Compound, Case, Theory, Remark, Result
"a-Si2N2O (NH2: 1.7 nm⁻², OH: 3.4 nm⁻², NH: 3.4 nm⁻²)", "reaction N-H* + PCl3 → N-PCl2* + HCl, supercell area 1.18 nm², p_gas = 10 Pa", transition-state theory on HSE06-D3(BJ)//r²SCAN+rVV10, r2SCAN+rVV10 missed its lab check on sticking probabilities; its edge-sharing tetrahedra may be unusually reactive; one patch of a glass that a learned potential made; the adsorbed by-product has given its proton to another atom; the saddle covers only part of the step; the slab has a lower form, "log10 of the net turnover frequency in s⁻¹ at 150 °C, neglecting competing reactions -6.6; log10 of the net turnover frequency in s⁻¹ at 250 °C, neglecting competing reactions -5.6; log10 of the net turnover frequency in s⁻¹ at 350 °C, neglecting competing reactions -4.8; log10 of the net turnover frequency in s⁻¹ at 450 °C, neglecting competing reactions -4.3"
"SiOCH model surface of methylated a-SiO2 (2.8 Si-CH3/nm², 1.4 OH/nm²)", "reaction O-[C5H10F3Si]* + Ru(EtCp)2 → O-Ru(EtCp)* + [C5H10F3Si]EtCp (Ru(EtCp)2 = bis(ethylcyclopentadienyl)ruthenium) at a full inhibitor layer of (dimethylamino)dimethyl(3,3,3-trifluoropropyl)silane (bound by SiMe2(C2H4CF3)(NMe2) + H* → SiC5H10F3* + C2H7N; 0.7 per nm²), supercell area 1.45 nm², p_gas = 10 Pa", transition-state theory on ωB97M-V//r²SCAN+rVV10, "not checked against measurements; a higher saddle may lie on the way; from a constrained structure, not a true saddle; one patch of a glass that a learned potential made; the slab may have a lower form; with estimated vibrations", "log10 of the net turnover frequency in s⁻¹ at 150 °C, neglecting competing reactions -40.9; log10 of the net turnover frequency in s⁻¹ at 250 °C, neglecting competing reactions -32.3; log10 of the net turnover frequency in s⁻¹ at 350 °C, neglecting competing reactions -26.4"
amorphous HfO2 with 6.7×10¹⁴ OH/cm², "reaction O-H* + HfCl4 → O-HfCl3* + HCl at a full inhibitor layer of butylphosphonic acid (bound by BuPO3H2 + OH* → PC4H10O3* + H2O; 3.3 per nm²), less one molecule per cell,, supercell area 1.19 nm², p_gas = 10 Pa", transition-state theory on ωB97M-V//r²SCAN+rVV10, not checked against measurements; an unconfirmed saddle; one patch of a glass that a learned potential made; with estimated vibrations, "log10 of the net turnover frequency in s⁻¹ at 150 °C, neglecting competing reactions 4.2; log10 of the net turnover frequency in s⁻¹ at 250 °C, neglecting competing reactions 4.1; log10 of the net turnover frequency in s⁻¹ at 350 °C, neglecting competing reactions 4.1"
clean ruthenium (0001) surface, "reaction [C2H5O]* + Hf(MeCp)2Me(OMe) → Me* + [C2H5O]Hf(MeCp)2(OMe) (Hf(MeCp)2Me(OMe) = methoxo(methyl)bis(methylcyclopentadienyl)hafnium) at a full inhibitor layer of ethanol (bound by EtOH → C2H5O* + ½ H2; 5.7 per nm²), less one molecule per cell,, supercell area 1.57 nm², p_gas = 10 Pa", transition-state theory on rev-vdW-DF2//r²SCAN+rVV10, not checked against measurements; an unconfirmed saddle; the separated products may be too high; with estimated vibrations, "log10 of the net turnover frequency in s⁻¹ at 150 °C, neglecting competing reactions -15.6; log10 of the net turnover frequency in s⁻¹ at 250 °C, neglecting competing reactions -13.5; log10 of the net turnover frequency in s⁻¹ at 350 °C, neglecting competing reactions -12.0"
"Mo(110), with half a layer of O in threefold hollows (2×1)", "reaction aniline → NHPh* + H* (by N-H scission, on the surface's metal atoms), 1.12 nm² cell, gas at 10 Pa", transition-state theory on optB88-vdW//r²SCAN+rVV10, r2SCAN+rVV10 missed its lab check on sticking probabilities; assumes that the H is carried off, "log10 of the net turnover frequency in s⁻¹ at 150 °C, neglecting competing reactions 0.4; log10 of the net turnover frequency in s⁻¹ at 250 °C, neglecting competing reactions 1.1; log10 of the net turnover frequency in s⁻¹ at 350 °C, neglecting competing reactions 0.8; log10 of the net turnover frequency in s⁻¹ at 450 °C, neglecting competing reactions 0.6"
"NH2/NH-terminated amorphous Si3N4 (4.3 NH2/nm², 4.3 NH/nm²)", "reaction Mo(CO)6 → Mo(CO)5* + CO at a full inhibitor layer of pivalic acid (bound by tBuCOOH + NH2* → C5H9O2* + NH3; 3.4 per nm²), less one molecule per cell,, supercell area 1.16 nm², p_gas = 10 Pa", transition-state theory on r²SCAN+rVV10, not checked against measurements; its edge-sharing tetrahedra may be unusually reactive; one patch of a glass that a learned potential made; the slab has a lower form; with estimated vibrations, "log10 of the net turnover frequency in s⁻¹ at 150 °C, neglecting competing reactions -14.9; log10 of the net turnover frequency in s⁻¹ at 250 °C, neglecting competing reactions -12.1; log10 of the net turnover frequency in s⁻¹ at 350 °C, neglecting competing reactions -10.2"
amorphous Al2O3 with 7.2×10¹⁴ OH/cm², "reaction MoOF4 → MoOF3* + F* at a full inhibitor layer of acetylacetone (enol) (bound by Hacac + OH* → C5H7O2* + H2O; 3.6 per nm²), less one molecule per cell,, supercell area 1.11 nm², p_gas = 10 Pa", transition-state theory on optB88-vdW//r²SCAN+rVV10, "not checked against measurements; from a constrained structure, not a true saddle; in the adsorbed product the ligand only bridges to the surface; one patch of a glass that a learned potential made; the product can fall back, so it assumes a further step that takes 1 s; the slab has a lower form; the true top may be higher; with estimated vibrations", "log10 of the net turnover frequency in s⁻¹ at 250 °C, neglecting competing reactions 0.5; log10 of the net turnover frequency in s⁻¹ at 400 °C, neglecting competing reactions -2.8; log10 of the net turnover frequency in s⁻¹ at 550 °C, neglecting competing reactions -4.8"
clean tungsten (110) surface, "reaction AlMe2(OiPr) → AlMe(OiPr)* + Me* (AlMe2(OiPr) = isopropoxodimethylaluminium) at a full inhibitor layer of acetylacetone (enol) (bound by Hacac → C5H7O2* + ½ H2; 2.7 per nm²), supercell area 1.48 nm², p_gas = 10 Pa", transition-state theory on r²SCAN+rVV10, "not checked against measurements; from a constrained structure, not a true saddle; the product can fall back, so it assumes a further step that takes 1 s; with estimated vibrations", "log10 of the net turnover frequency in s⁻¹ at 150 °C, neglecting competing reactions -12.8; log10 of the net turnover frequency in s⁻¹ at 250 °C, neglecting competing reactions -13.4; log10 of the net turnover frequency in s⁻¹ at 350 °C, neglecting competing reactions -13.8"
w-CoO(0001) with a bridging OH density of 5.7 × 10¹⁴ cm⁻² (Co native oxide model), "reaction Ru(EtCp)2 → C14H17Ru* + H* (by C-H scission; Ru(EtCp)2 = bis(ethylcyclopentadienyl)ruthenium) at a full inhibitor layer of butanethiol (bound by BuSH + OH* → C4H9S* + H2O; 5.7 per nm²), supercell area 1.40 nm², p_gas = 10 Pa", transition-state theory on optB88-vdW//r²SCAN+rVV10, "not checked against measurements; from a constrained structure, not a true saddle; the final products' energy is unknown; this method nearly closes the oxide's gap; with estimated vibrations", "log10 of the net turnover frequency in s⁻¹ at 150 °C, neglecting competing reactions -73.0; log10 of the net turnover frequency in s⁻¹ at 250 °C, neglecting competing reactions -59.3; log10 of the net turnover frequency in s⁻¹ at 350 °C, neglecting competing reactions -49.9"
"TiN (100), bare", "reaction Mo(MeCp)(CO)2(NO) → Mo(MeCp)(CO)2(NO)* (between the inhibitors; Mo(MeCp)(CO)2(NO) = dicarbonyl(methylcyclopentadienyl)(nitrosyl)molybdenum) at a full inhibitor layer of bis(dimethylamino)dimethylsilane (bound by SiMe2(NMe2)2 → SiC4H12N* + C2H6N*; 1.1 per nm²), supercell area 1.78 nm², p_gas = 10 Pa", transition-state theory on rev-vdW-DF2//r²SCAN+rVV10, "not checked against measurements; from a constrained structure, not a true saddle; its electronic state is in doubt; the top may be a constrained point on the way into the layer; with estimated vibrations", "log10 of the net turnover frequency in s⁻¹ at 150 °C, neglecting competing reactions -3.1; log10 of the net turnover frequency in s⁻¹ at 250 °C, neglecting competing reactions -3.1; log10 of the net turnover frequency in s⁻¹ at 350 °C, neglecting competing reactions -4.0"
native copper oxide modeled as Cu2O(100) with 5.6 bridging OH nm⁻², "reaction Ru(tmm)(CO)3 → Ru(tmm)(CO)2* + CO (Ru(tmm)(CO)3 = tricarbonyl(trimethylenemethane)ruthenium) at a full inhibitor layer of bis(dimethylamino)dimethylsilane (bound by SiMe2(NMe2)2 + H* → SiC4H12N* + C2H7N; 1.4 per nm²), less one molecule per cell,, supercell area 1.43 nm², p_gas = 10 Pa", transition-state theory on optB88-vdW//r²SCAN+rVV10, not checked against measurements; an unconfirmed saddle; with estimated vibrations, "log10 of the net turnover frequency in s⁻¹ at 150 °C, neglecting competing reactions -6.9; log10 of the net turnover frequency in s⁻¹ at 250 °C, neglecting competing reactions -5.7; log10 of the net turnover frequency in s⁻¹ at 350 °C, neglecting competing reactions -4.9"